Task: estimate the HSE06 on r2SCAN geometries result for an O atom (bonded to 2 In and 1 Ga; 3.29 Å from the defect) at an O vacancy holding one H (charge +1; as H on metal; the missing O was bonded to 2 In and 1 Zn; nearest metals In at 2.0 Å, In at 2.2 Å, Zn at 2.6 Å, Ga at 3.4 Å and Ga at 3.6 Å) in glassy InGaZnO4 (remark: such values missed their lab check; a learned potential made the glass; includes a lasting rearrangement of the glass).
Answer: ¹⁷O NMR quadrupolar coupling parameter C_Q 3.84 MHz